Simulation summary

With rev-vdW-DF2, we obtain for PH3 on clean Ru(10-10) (adsorbed as the whole molecule, 1.09 per square nanometre) (remark: at best metastable, as a reacted form is lower in r2SCAN+rVV10) a shortest bond from adsorbate P to surface Ru of 2.29 Å.